First-principles data

crystal; space group; method; remark; formation energy [eV/atom]
Co₅Pt₃Ge₄; Pm, #6; SOGGA; doubtful: it includes the strain energy of another functional's geometry; -0.2
MgMnPd₆; I4mm, #107; hybrid DFT (HSE06); doubtful: it includes the strain energy of another functional's geometry; -0.6
YRh₃P; I4mm, #107; hybrid DFT (HSE06); doubtful: it includes the strain energy of another functional's geometry; -1.1
AuAsO₄; I4̄, #82; DFT (LDA); doubtful: it includes the strain energy of another functional's geometry; -0.9
K₂MnH₆; Fm3̄m, #225; DFT (r2SCAN); -; -0.2
W₂MoCrC₄; P6̄2m, #189; PET-OMat-S (machine-learned potential); -; 0.0
FeAsSe; P2₁/c, #14; hybrid DFT (HSE06); -; 0.0
Ti3MoCo2; P4/mmm; DFT (PBEsol); -; -0.3
BaCa2Zn2Ga2; R-3m; hybrid DFT (HSE06); doubtful: it includes the strain energy of another functional's geometry; -0.4
GeBiSbTe4; Cm; PET-MAD-S 1.6 (machine-learned potential); doubtful: it includes the strain energy of another functional's geometry; -0.1
Na4H4Cl5F3; Cm; r2SCAN+D3(BJ); doubtful: it includes the strain energy of another functional's geometry; -1.7
La4PoTe3; Pm-3m; rev-vdW-DF2; -; -1.5